First-principles data

* sphalerite-structure GaN:(Mg,Hf) with 8.33 at.% Mg and 8.33 at.% Hf relative to all cations, fully relaxed Ga₄₀Mg₄Hf₄N₄₈ supercell, one special quasi-random structure: LDA (remark: not checked against measurements) energy difference from the wurtzite phase, E − E_wurtzite 14.1 meV per formula unit